Simulation summary

According to r2SCAN+D3(BJ), t-Te has a calculated lowest direct bandgap of 0.314 eV. In the lab, it shows a band gap of 0.34 eV (direct).
At the TASK level, W₄S₇Se (P3m1, no. 156) (at 2 GPa) shows a calculated lowest direct bandgap of 1.599 eV.